Relaxed structures from a DFT study of Cd on Ga's site next to Sn on Ga's site in GaN (P63mc)

They can include metastable forms, forms that only their symmetry keeps from distorting, and reference structures, such as a clean host or a free molecule. Many lattices were held, and may come from another functional. Learned potentials proposed many of the starting structures, and made any amorphous part.

A supercell with the defect (1 Cd, 76 Ga, 78 N and 1 Sn atoms, charge +1, net moment 1 μB), relaxed in HSE06:
156
Lattice="11.1438 -2.7574 5.1846 -1.592 -8.2721 10.3692 6.3679 -5.5148 -10.3692" pbc="T T T"
N 7.96 -6.449 -8.403
Ga 6.36 -7.356 -7.772
N 6.362 -7.35 -5.822
N 9.537 -7.354 -5.824
N 12.685 -7.358 -5.829
N 4.767 -4.606 -5.801
Ga 6.375 -9.187 -5.195
Ga 4.77 -6.449 -5.174
Ga 7.954 -6.444 -5.176
Ga 11.121 -6.433 -5.185
N 6.384 -9.186 -3.244
N 9.569 -9.177 -3.236
N 12.739 -9.189 -3.237
N 15.914 -9.201 -3.233
N 4.776 -6.445 -3.226
N 7.962 -6.431 -3.23
N 11.14 -6.429 -3.233
N 3.188 -3.701 -3.232
N 6.366 -3.679 -3.233
Ga 7.986 -10.061 -2.588
Ga 11.154 -10.106 -2.595
Ga 14.319 -10.119 -2.597
Ga 4.759 -10.027 -2.599
Ga 12.722 -7.355 -2.596
Ga 15.855 -7.392 -2.561
Ga 6.374 -7.345 -2.587
Ga 9.556 -7.343 -2.591
Ga 4.784 -4.61 -2.591
Ga 7.961 -4.594 -2.594
N 4.78 -9.897 -0.684
N 11.138 -4.603 -0.651
N 6.54 -12.967 -0.598
N 7.965 -10.111 -0.639
N 11.148 -10.109 -0.642
N 14.324 -10.107 -0.644
N 9.554 -7.353 -0.64
N 12.734 -7.352 -0.642
N 3.162 -7.31 -0.637
N 6.393 -7.317 -0.641
N 4.787 -4.601 -0.642
N 7.967 -4.584 -0.644
N 3.206 -1.874 -0.641
Cd 4.73 -11.923 -0.015
Ga 8.034 -11.939 0.028
Ga 11.172 -11.943 0.004
Ga 14.325 -11.94 -0.01
Ga 9.561 -9.187 0.001
Ga 12.735 -9.188 -0.002
Ga 6.388 -9.147 -0.001
Ga 4.781 -6.434 -0.007
Ga 7.973 -6.416 -0.001
Ga 11.142 -6.441 -0.005
Ga 14.319 -6.44 0.004
Ga 3.196 -3.701 -0.001
Ga 6.371 -3.677 -0.003
Ga 1.616 -0.987 0.025
N 9.539 -14.703 1.95
N 14.306 -11.928 1.939
N 11.137 -6.453 1.949
N 4.78 -6.436 1.949
N 9.553 -3.688 1.939
N 7.972 -11.948 1.97
N 11.145 -11.944 1.956
N 3.182 -9.184 1.951
N 6.374 -9.188 1.956
N 9.548 -9.198 1.953
N 12.727 -9.188 1.95
N 1.585 -6.43 1.963
N 7.965 -6.436 1.951
N 3.188 -3.683 1.95
N 6.368 -3.677 1.95
N 4.772 -11.949 2.235
Ga 6.426 -12.904 2.624
Ga 9.568 -12.871 2.602
Ga 12.731 -12.864 2.594
Ga 7.961 -10.107 2.602
Ga 11.141 -10.11 2.596
Ga 14.313 -10.096 2.598
Ga 4.776 -10.04 2.625
Ga 9.545 -7.365 2.593
Ga 12.73 -7.361 2.596
Ga 3.185 -7.343 2.581
Ga 6.374 -7.345 2.59
Ga 1.593 -4.586 2.581
Ga 4.779 -4.6 2.588
Ga 7.951 -4.604 2.592
Ga 11.109 -4.64 2.595
Ga 3.19 -1.852 2.597
Ga 6.347 -1.84 2.59
N 14.142 -15.732 4.499
N 12.734 -12.867 4.55
N 1.602 -10.12 4.537
N 3.193 -7.357 4.536
N 6.363 -7.366 4.542
N 9.549 -7.36 4.546
N 12.729 -7.344 4.547
N 1.596 -4.584 4.533
N 4.77 -4.601 4.541
N 7.933 -4.635 4.541
N 11.141 -4.595 4.544
N 6.375 -12.873 4.568
N 9.552 -12.866 4.552
N 4.773 -10.104 4.571
N 7.958 -10.11 4.553
N 11.139 -10.109 4.55
Ga 1.62 -6.415 5.129
Ga 12.681 -14.715 5.177
Ga 4.774 -11.952 5.186
Ga 7.968 -11.943 5.192
Ga 11.144 -11.945 5.187
Ga 14.31 -11.902 5.177
Ga 3.176 -9.186 5.188
Ga 6.373 -9.19 5.194
Ga 9.552 -9.193 5.189
Ga 12.72 -9.175 5.188
Ga 7.951 -6.453 5.181
Ga 4.785 -6.434 5.176
Ga 11.137 -6.438 5.183
Ga 3.191 -3.673 5.179
Ga 6.361 -3.68 5.176
Ga 9.515 -3.713 5.18
N 12.725 -14.708 7.136
N 7.959 -11.946 7.14
N 11.146 -11.946 7.147
N 3.179 -9.189 7.142
N 6.366 -9.193 7.142
N 9.552 -9.192 7.147
N 1.681 -6.386 7.096
N 4.8 -6.428 7.129
N 7.965 -6.439 7.135
N 11.143 -6.43 7.136
Ga 9.549 -12.869 7.766
Ga 12.74 -12.872 7.766
Ga 1.624 -10.161 7.787
Ga 4.779 -10.117 7.776
Ga 7.957 -10.111 7.774
Ga 11.142 -10.109 7.779
Sn 0.022 -7.365 7.756
Ga 3.247 -7.356 7.785
Ga 6.381 -7.354 7.774
Ga 9.554 -7.349 7.771
N 4.776 -10.113 9.724
N 7.955 -10.109 9.729
N 3.23 -7.354 9.729
N 6.381 -7.353 9.723
N 9.555 -7.343 9.728
N 11.143 -10.109 9.762
Ga 11.143 -11.98 10.313
Ga 9.529 -9.174 10.334
Ga 7.961 -11.949 10.357
Ga 3.19 -9.195 10.368
Ga 6.358 -9.187 10.357
N 11.146 -12.049 12.281
N 6.336 -9.181 12.306
N 9.477 -9.147 12.321
Ga 7.878 -10.133 12.954
